Simulation summary

H-terminated Si(100)-(2×1) with one H per dimer atom, reaction Si-H* + Al(iBu)3 → Si-Al(iBu)2* + isobutane (ligand exchange on a hydrogen-ended surface), calculated in a cell of 1.18 square nanometers; r2SCAN+rVV10; net change over the step in the simulation cell's out-of-plane dipole (positive outwards, initial surface to final surface, any gas-phase product removed): 0.22 e Å
hydroxylated α-quartz SiO<sub>2</sub>(10-10) with 7.6 vicinal silanols nm⁻², etch step (*O)3Si(OH) + H2O(g) + H2O(g) → (*O)2Si(OH)2 + *OH + H2O(g) (H2O breaking the Si-O back bond, with a second H2O as the proton's relay), computational cell spanning 1.31 nm² in the surface plane; r2SCAN+rVV10; change in perpendicular dipole moment per cell from the starting surface to the end of the step (positive towards the vacuum, any evolved gas removed): 0.29 e Å